Calculated properties

We ran r2SCAN on Ca2CuO2Br2 (space group I4/mmm, #139) and found that its net spin moment is 0.00 μB per atom. When NaClO4·H2O (space group C2/c) is calculated with r2SCAN+rVV10, the net spin moment is 0.00 μB per atom. We ran r2SCAN on ordered Zr0.5Ti0.5N (space group R-3m, #166) and found that its net spin moment is 0.00 μB per atom. We ran PBE on Cs2Ba2Cu3F12 (space group C2/m, #12) and found that its net spin moment is 0.16 μB per atom. When NaLiFe2Cl6 (space group Pmn2_1, #31) is calculated with r2SCAN, the net spin moment is 0.00 μB per atom. When SrPt2Au3 (space group P6/mmm, #191) is calculated with r2SCAN, the net spin moment is 0.00 μB per atom. We ran r2SCAN+rVV10 on Cs4CdBi2 (space group P4_2/mnm, #136) and found that its net spin moment is 0.00 μB per atom. We ran r2SCAN+U on LiZnNiF6 (space group Cmm2) (remark: the magnetic order is undecided) and found that its net spin moment is 0.00 μB per atom. When NaTi2Cl6 (space group P-31m, #162) is calculated with rev-vdW-DF2 (remark: the magnetic order is undecided), the net spin moment is 0.33 μB per atom. We ran r2SCANh on K2Te (space group Fm-3m, #225) and found that its net spin moment is 0.00 μB per atom. We ran r2SCAN on pyrite-type FeSe2 and found that its net spin moment is 0.00 μB per atom. We ran r2SCAN on half-Heusler HfCoBi and found that its net spin moment is 0.00 μB per atom. We ran r2SCAN on SmCd3 (space group I4/mmm, #139) (remark: 4f moments left out) and found that its net spin moment is 0.00 μB per atom. We ran PBE on NaCl-type CeN and found that its net spin moment is 0.16 μB per atom. We ran HSE06 on CdGe2O5 (space group P-1, #2) and found that its net spin moment is 0.00 μB per atom. We ran r2SCAN+rVV10 on KBiPtHfO6 (space group R3) and found that its net spin moment is 0.00 μB per atom.